Within DD-RSH-CAM, interstitial Cr in Ga3AlP4 (space group P-43m) (an ordered alloy) (remark: this charge state isn't settled) is found to have a nearest-neighbour distance dNN of Cr (neighbour: P), charge +2 of 2.40 Å, a nearest-neighbour distance dNN of Cr (neighbour: P), charge +1 of 2.44 Å and a nearest-neighbour distance dNN of Cr (neighbour: P), charge 0 of 2.44 Å.